Simulation summary

Ga₂GeS (I4̄2d) by r²SCAN -> shear modulus G 38.4 GPa, Young's modulus (Y) 96.2 GPa, Poisson's coefficient ν 0.25, theoretical density 4.59 g cm⁻³, B 64.6 GPa, universal elastic anisotropy (AU) 0.58
Pb6Se5 (C2/m) by r2SCAN+rVV10 -> R(450 nm) 55 %, R(550 nm) 48 %, R(633 nm) 45 %, R(650 nm) 44 %
Ir₂TiCaGe (I4̄m2) by r²SCAN -> ρ × λ (worst axis) 15.6 ×10⁻¹⁶ Ω m²
PbRb₂Cl₄F₂ (C2/m) by HSE06 -> computed direct band gap 3.08 eV, computed E_gap with SO coupling 3.10 eV, computed lowest direct bandgap including spin-orbit interaction 3.10 eV
Cu₂FeTi₃P₆O₂₄ (P1) by r2SCAN+U -> ⟨V_Bader⟩(Cu) 13.0 Å³, ⟨V_Bader⟩(Fe) 7.5 Å³, ⟨V_Bader⟩(Ti) 6.7 Å³, ⟨V_Bader⟩(P) 2.8 Å³, ⟨V_Bader⟩(O) 15.3 Å³
C₁₄H₁₇BrN₂ (P2₁) by r2SCAN+rVV10 -> nearest-neighbour bond length d(H–N) 1.02 Å, nearest-neighbour bond length d(C–H) 1.08 Å, smallest carbon–carbon separation d_min 1.39 Å, nearest-neighbour bond length d(H–Br) 2.26 Å
SrPdP2O7 (Imma) by r²SCAN -> zz component of the Sr electric-field-gradient tensor in its principal axis system -6.59 ×10²¹ V/m², asymmetry parameter of the electric field gradient at Sr 0.38, modulus of the strontium nuclear quadrupole coupling e²Qq/h 48.6 MHz, position of the highest-frequency peak in the strontium NQR spectrum 8.00 MHz, zz component of the P electric-field-gradient tensor in its principal axis system 5.01 ×10²¹ V/m², asymmetry parameter of the electric field gradient at P 0.71
C₁₄H₁₄O₂S₂ (C2/c) by r2SCAN+rVV10 -> modulus of the sulfur nuclear quadrupole coupling e²Qq/h 46.4 MHz, position of the highest-frequency peak in the sulfur NQR spectrum 24.6 MHz